1. antiperovskite Ni₃CdN, r2SCAN structure: LAK Fermi velocity averaged over the Fermi surface 3.68 ×10⁵ m/s
2. bare silicon (100) with p(2×2) dimer buckling, one impact of a neutral 15 eV Ar atom, incident along the normal, aimed at a point 0.1 Å from the highest Si atom, on a line that passes 0.10 Å from Si at the top and 1.82 Å from Si 1.4 Å below the top, slab at 0 K, depths below the host's highest atom, negative above it: r²SCAN molecular dynamics (remark: one trajectory, not a mean) change in potential energy ΔU at t = 1.3 fs 0.01 eV, change in potential energy ΔU at t = 8.9 fs 0.18 eV, change in potential energy ΔU at t = 16.7 fs 1.03 eV, change in potential energy ΔU at t = 24.9 fs 3.13 eV, change in potential energy ΔU at t = 32.5 fs 5.77 eV, change in potential energy ΔU at t = 36.9 fs 4.81 eV
3. free-standing rs-MgO(110) (bulk space group Fm-3m, thickness of 10 cation layers), 2×2 cell, with 5 HF taken up on each face per 50 Å² cell: r²SCAN+rVV10 (remark: the same calculation in HSE06 missed its lab check; some molecules are loosely bound and turn easily; sensitive to the arrangement of H; the k-mesh can miss a band edge) bulk-referenced ionization potential (average of the two surfaces) 7.89 eV
4. alpha-quartz SiO₂ (#154), N interstitial defect (Nᵢ), net spin 1 μB at charge 0 and 0 μB at charge -1: DFT (r2SCAN) ΔQ (0/-1) 6.24 amu^½ Å, maximum atomic displacement between charge states 0 and -1 0.46 angstrom
5. isolated neutral K–Bi atom pair, lowest electronic state found, spin-unrestricted: scalar-relativistic r²SCAN ⟨S²⟩ at 0.7 Å 6.01, ⟨S²⟩ at 0.8 Å 6.01, ⟨S²⟩ at 0.9 Å 2.01, ⟨S²⟩ at 1 Å 0.00, ⟨S²⟩ at 1.1 Å 0.00, ⟨S²⟩ at 1.2 Å 0.00
6. chemisorbed O atom on cyclopentadienyl-modified Mo(110) (1.7 ligands/nm²), 1.75 nm² cell: r²SCAN+rVV10//rev-vdW-DF2 (remark: the same calculation in rev-vdW-DF2 missed its lab check on clean surfaces; the clean surface's cell may differ in width) weakening of adsorption relative to the clean surface (positive if weaker) -0.03 eV
7. individual Nb atom on a free-standing 1H-WSe₂ membrane with a single-atom W vacancy, where it lands from below: r²SCAN+rVV10 (remark: this method missed its lab check) height above the mid-plane of the sheet -2.46 angstrom
8. Ruddlesden-Popper Sr2HfO4, stress-free, space group P42/ncm: r²SCAN+rVV10 (remark: not checked against measurements) O-projected weight of the valence band edge 0.93, Sr-projected weight of the valence band edge 0.05, hafnium character of the conduction-band-edge states 0.81, strontium character of the conduction-band-edge states 0.15
9. reaction vtms* → Si(CH3)3* + CH2CH* on Cu(111), vtms: vinyltrimethylsilane, SiC5H12: RPBE//rev-vdW-DF2 (remark: the reactant is unbound in this method, so this means little) activation energy (Ea) relative to the adsorbed reactant state 1.17 eV
10. Si₂O≡Si• centre near the interface of SiO₂ on Si₀.₇₅Ge₀.₂₅(001) pseudomorphically strained to Si, 0.7 Å into the Si0.75Ge0.25 from interface 2, total charge 0, reaction: Si-H + HF → Si-F + H2: HISS (remark: one path at one site in one model; an end point may not be fully relaxed; not checked against measurements) relative energy of the initial configuration (zero: neutral passivated defect alone + gaseous HF) 0.21 eV, energy of the transition state with respect to a lone neutral passivated site and a free HF molecule 1.66 eV, ΔE_rxn (separated reactants → separated products) -0.91 eV
11. Co (#225), free-standing 1.2 nm thick (111) film, 6 atomic layers, 300 K, current along [10-1]: DFT-PBEsol (remark: not checked against measurements) width-normalized ballistic conductance 19.5 G₀/nm, ballistic conductance per unit area 1.26 ×10¹⁵ S/m², conductance per unit cross section relative to bulk in the ballistic limit 0.756, CRTA conductivity divided by the bulk value at identical τ 0.826, percentage of ballistic conductance carried by majority-spin electrons 42 %
12. bare α-Al₂O₃ (0001) substrate, surface Al atom (bonded to 3 O, and to S of the adsorbate; 0.3 Å above the adsorbate-free surface's top heavy atom) beside intact adsorbed H2S, coverage 0.73 per nm²: r²SCAN ΔSCF on r²SCAN+rVV10 geometries (remark: its lab check passed, but had no case like this; at best metastable, as a reacted form is lower) Al 2p3/2 core-level shift with respect to the substrate line -0.10 eV, initial-state component of the Al 2p3/2 binding energy shift with respect to the substrate line -0.37 eV, final-state (screening) contribution to the Al 2p3/2 binding energy shift from the substrate line 0.27 eV
13. the transition state of the gas-phase oxidative addition CoCp(CO) + SiH2Cl2 → Co(SiH2Cl)CpCl(CO), triplet path: ωB97X-D3(BJ) imag. freq. (abs. value) 338 cm-1, Hirshfeld charge of the first reactant fragment 0.18 e, fragment spin population of reactant 1 2.00
14. a-InGaZnO₄ functionalized with OH at 6.9 groups/nm², Ga atom (bonded to 3 C, and to O of the surface) of intact adsorbed GaMe3, coverage 0.86 per nm²: PBEsol ΔSCF on r²SCAN+rVV10 geometries (remark: not checked against measurements; one small patch, and a learned potential made the glass; the surface is metastable, as it has a lower form; at best metastable, as a reacted form is lower) Ga 2p3/2 binding energy shift relative to Ga bonded to 3 C in gas-phase trimethylgallium -2.15 eV
15. Ru(0001)-(2×2)-O (0.25 ML, hcp sites), reaction Ru(tmm)(CO)3 → C7H5O3Ru* + H* (by C-H scission, on the surface's metal atoms; Ru(tmm)(CO)3 = tricarbonyl(trimethylenemethane)ruthenium), 1.01 nm² cell: r²SCAN+rVV10 (remark: not checked against measurements) annealed-surface reaction energy, separated reactants to adsorbed products -2.56 eV
16. EtOH adsorbed on hydroxylated monoclinic ZrO2(-111), with 4.5 bridging OH per nm², coverage 0.75 per nm², intact: RPA+rSE@PBEsol//r²SCAN+rVV10 (remark: not checked against measurements; a bond of the surface opens) adsorption energy E_ads (negative = exothermic) -1.23 eV